Computed values

DFT-PBEsol gives Ca2CdO3 (Immm) (on the lattice of Ca2MgO3) a Hill-averaged shear modulus GH of 80.32 GPa, a Young's modulus (Voigt–Reuss–Hill average) of 209.1 GPa, a Hill-averaged Poisson ratio of 0.302, a longitudinal sound velocity vl (polycrystalline) of 7.207 km/s and a transverse wave speed cT in a polycrystalline solid of 3.840 km/s.
DFT-PBEsol predicts that BaHOBr (P63mc) has a Hill-averaged shear modulus GH of 9.04 GPa, a Young's modulus (Voigt–Reuss–Hill average) of 24.73 GPa, a stiffness matrix element C11 of 51.95 GPa, a stiffness matrix element C12 of 26.11 GPa and a stiffness matrix element C13 of 16.95 GPa.
PET-OMat-S (machine-learned potential) predicts that Ca2CoAu3 (#12) has a Hill-averaged shear modulus GH of 19.85 GPa, a Young's modulus (Voigt–Reuss–Hill average) of 54.61 GPa, a highest phonon frequency at q = 0 for the cell used in the calculation of 211.3 cm-1, a Hill-averaged Poisson ratio of 0.375, a longitudinal sound velocity vl (polycrystalline) of 3.145 km/s and a transverse wave speed cT in a polycrystalline solid of 1.405 km/s.
DFT-PBEsol predicts that Li3WO3H3 (#146) has a Hill-averaged shear modulus GH of 24.14 GPa, a Young's modulus (Voigt–Reuss–Hill average) of 62.29 GPa, a stiffness matrix element C11 of 108.1 GPa, a stiffness matrix element C12 of 39.77 GPa and a stiffness matrix element C13 of 23.19 GPa.
PET-OMat-S (machine-learned potential) gives ZrTi2S (#63) a Hill-averaged shear modulus GH of 72.89 GPa, a Young's modulus (Voigt–Reuss–Hill average) of 185.1 GPa, a Hill-averaged Poisson ratio of 0.269, a longitudinal sound velocity vl (polycrystalline) of 6.463 km/s, a transverse wave speed cT in a polycrystalline solid of 3.631 km/s and a ΘD (elastic) of 473.0 K.
In experiments on Ge (Fd-3m), the shear modulus is 52 GPa (300 K, sqrt(C44(C11-C12)/2) from single-crystal constants), the Young's modulus is 131.9 GPa (298 K), the C11 is 128.53 GPa (single crystal, 293 K, high purity), the C12 is 48 GPa (single crystal, 300 K), the C44 is 68.16 GPa and the Poisson's ratio is 0.278 (cubic). GFN1-xTB (tight binding) predicts that germanium has a Hill-averaged shear modulus GH of 33.27 GPa, a Young's modulus (Voigt–Reuss–Hill average) of 86.06 GPa, a stiffness matrix element C11 of 104.4 GPa, a stiffness matrix element C12 of 51.96 GPa, a stiffness matrix element C44 of 39.01 GPa and a Hill-averaged Poisson ratio of 0.293.
PET-OMat-S+D3(BJ) (machine-learned potential) predicts that CaMnF6 (#12) has a Hill-averaged shear modulus GH of 21.13 GPa, a Young's modulus (Voigt–Reuss–Hill average) of 46.11 GPa, a relative energy vs. the R-3 polymorph of 6.68 meV per atom, a Hill-averaged Poisson ratio of 0.091, a longitudinal sound velocity vl (polycrystalline) of 4.106 km/s and a transverse wave speed cT in a polycrystalline solid of 2.754 km/s.
MACE-MPA-0 (machine-learned potential) predicts that NaAgGa2Se4 (#121) has a Hill-averaged shear modulus GH of 12.09 GPa, a Young's modulus (Voigt–Reuss–Hill average) of 32.90 GPa, a stiffness matrix element C11 of 47.35 GPa, a stiffness matrix element C12 of 34.44 GPa, a stiffness matrix element C13 of 31.86 GPa and a stiffness matrix element C33 of 66.44 GPa.
MACE-MPA-0 (machine-learned potential) gives Sc12AlSn3 (P4/mmm) a Hill-averaged shear modulus GH of 36.47 GPa, a Young's modulus (Voigt–Reuss–Hill average) of 90.88 GPa, a stiffness matrix element C11 of 92.68 GPa, a stiffness matrix element C12 of 43.35 GPa, a stiffness matrix element C13 of 43.55 GPa and a stiffness matrix element C33 of 90.56 GPa.
PET-MAD-S 1.6+D3(BJ) (machine-learned potential) gives Cs2NaSbBr6 (Fm-3m) a Hill-averaged shear modulus GH of 10.03 GPa, a Young's modulus (Voigt–Reuss–Hill average) of 25.46 GPa, a stiffness matrix element C11 of 38.52 GPa, a stiffness matrix element C12 of 8.33 GPa, a stiffness matrix element C44 of 7.59 GPa and a Hill-averaged Poisson ratio of 0.269.
PET-MAD-S 1.6 (machine-learned potential) gives La2Au2Cu (#12) a Hill-averaged shear modulus GH of 17.79 GPa, a Young's modulus (Voigt–Reuss–Hill average) of 48.80 GPa, a Hill-averaged Poisson ratio of 0.371, a longitudinal sound velocity vl (polycrystalline) of 2.935 km/s, a transverse wave speed cT in a polycrystalline solid of 1.328 km/s and a ΘD (elastic) of 154.1 K.
DFT-r2SCAN gives Ti2RuNiBi2 (I-42d) (on the lattice of Zr2RuNiBi2) a Hill-averaged shear modulus GH of 39.21 GPa, a Young's modulus (Voigt–Reuss–Hill average) of 101.6 GPa, a stiffness matrix element C11 of 146.0 GPa, a stiffness matrix element C12 of 50.50 GPa and a stiffness matrix element C13 of 51.91 GPa.
DFT-PBEsol gives gallium arsenate (#20) a Hill-averaged shear modulus GH of 19.01 GPa, a Young's modulus (Voigt–Reuss–Hill average) of 41.05 GPa, a Hill-averaged Poisson ratio of 0.080, a longitudinal sound velocity vl (polycrystalline) of 3.292 km/s and a transverse wave speed cT in a polycrystalline solid of 2.225 km/s.
PET-OMat-S (machine-learned potential) gives Hf2ZnC (#194) a Hill-averaged shear modulus GH of 70.08 GPa, a Young's modulus (Voigt–Reuss–Hill average) of 176.2 GPa, a stiffness matrix element C11 of 260.2 GPa, a stiffness matrix element C12 of 78.63 GPa, a stiffness matrix element C13 of 59.46 GPa and a stiffness matrix element C33 of 189.3 GPa.
PET-OMat-S (machine-learned potential) gives W2Au (#12) a Hill-averaged shear modulus GH of 66.34 GPa, a Young's modulus (Voigt–Reuss–Hill average) of 180.0 GPa, a Hill-averaged Poisson ratio of 0.356, a longitudinal sound velocity vl (polycrystalline) of 3.995 km/s, a transverse wave speed cT in a polycrystalline solid of 1.887 km/s and a ΘD (elastic) of 246.9 K.
PET-OMAD-S (machine-learned potential) predicts that CaZn2Ga (#166) (lattice fixed to that of CaCu2Ga) has a Hill-averaged shear modulus GH of 36.20 GPa, a Young's modulus (Voigt–Reuss–Hill average) of 91.84 GPa, a stiffness matrix element C11 of 152.2 GPa, a stiffness matrix element C12 of 47.73 GPa, a stiffness matrix element C13 of 31.93 GPa and a stiffness matrix element C33 of 91.10 GPa.
PET-MAD-S 1.6 (machine-learned potential) predicts that Ag3In5 (#47) has a Hill-averaged shear modulus GH of 6.59 GPa, a Young's modulus (Voigt–Reuss–Hill average) of 18.97 GPa, a Hill-averaged Poisson ratio of 0.438, a longitudinal sound velocity vl (polycrystalline) of 2.642 km/s, a transverse wave speed cT in a polycrystalline solid of 0.875 km/s and a ΘD (elastic) of 106.4 K.
MACE-MPA-0 (machine-learned potential) gives CoPtNiGa (#129) a Hill-averaged shear modulus GH of 65.97 GPa, a Young's modulus (Voigt–Reuss–Hill average) of 176.7 GPa, a stiffness matrix element C11 of 242.9 GPa, a stiffness matrix element C12 of 154.4 GPa, a stiffness matrix element C13 of 158.4 GPa and a stiffness matrix element C33 of 219.2 GPa.
DFT-r2SCAN gives MnAl2HfO6 (#146) (remark: not the ground state) a Hill-averaged shear modulus GH of 98.60 GPa, a Young's modulus (Voigt–Reuss–Hill average) of 252.4 GPa, a stiffness matrix element C11 of 388.2 GPa, a stiffness matrix element C12 of 179.8 GPa, a stiffness matrix element C13 of 95.84 GPa and a stiffness matrix element C33 of 261.6 GPa.
MACE-MPA-0 (machine-learned potential) gives HfSeH2 (#160) a Hill-averaged shear modulus GH of 74.85 GPa, a Young's modulus (Voigt–Reuss–Hill average) of 172.6 GPa, a stiffness matrix element C11 of 195.3 GPa, a stiffness matrix element C12 of 45.31 GPa, a stiffness matrix element C13 of 16.35 GPa and a stiffness matrix element C33 of 201.1 GPa.
SevenNet-0 (machine-learned potential) gives CrHfTaC3 (#44) a Hill-averaged shear modulus GH of 117.5 GPa, a Young's modulus (Voigt–Reuss–Hill average) of 306.8 GPa, a Hill-averaged Poisson ratio of 0.305, a longitudinal sound velocity vl (polycrystalline) of 6.104 km/s, a transverse wave speed cT in a polycrystalline solid of 3.231 km/s and a ΘD (elastic) of 483.5 K.
PET-OMat-S (machine-learned potential) gives SrAgTeBr (P4/nmm) a Hill-averaged shear modulus GH of 11.51 GPa, a Young's modulus (Voigt–Reuss–Hill average) of 30.58 GPa, a stiffness matrix element C11 of 53.72 GPa, a stiffness matrix element C12 of 20.67 GPa, a stiffness matrix element C13 of 24.34 GPa and a stiffness matrix element C33 of 30.46 GPa.
PET-OMAD-S (machine-learned potential) gives Na2Zn2AsP (P-4m2) a Hill-averaged shear modulus GH of 14.79 GPa, a Young's modulus (Voigt–Reuss–Hill average) of 40.68 GPa, a stiffness matrix element C11 of 77.62 GPa, a stiffness matrix element C12 of 54.40 GPa, a stiffness matrix element C13 of 30.35 GPa and a stiffness matrix element C33 of 102.3 GPa.
PET-OMat-S (machine-learned potential) gives NbPt2Ni (#139) a Hill-averaged shear modulus GH of 94.25 GPa, a Young's modulus (Voigt–Reuss–Hill average) of 249.1 GPa, a stiffness matrix element C11 of 304.6 GPa, a stiffness matrix element C12 of 199.9 GPa, a stiffness matrix element C13 of 187.8 GPa and a stiffness matrix element C33 of 331.6 GPa.